{"formula": "Y2O3", "sg": "Pccn", "case": "(010) surface, 12.1 Å film", "xc": "r2SCAN", "ionization potential [eV]": 4.2}
{"formula": "cadmium hafnium oxide (CdHfO3)", "sg": "No. 161", "case": "(11-20) surface plane, 5.5 Å film", "xc": "MACE-MPA-0 (machine-learned potential)", "surface energy [J/m2]": 1.0}
{"formula": "Sr2ZnTeO6", "sg": "No. 225", "xc": "PBEsol+U", "remark": "doubtful", "hole mass (harmonic mean over directions) [m_e]": 1.018}
{"formula": "SnBiSbTe4", "sg": "No. 160", "case": "2D sheet, 2 layers", "xc": "rev-vdW-DF2", "mean distance to the nearest neighbour [Å]": 3.094, "height between the outermost atoms [Å]": 25.16, "mean spacing of the layers [Å]": 13.97}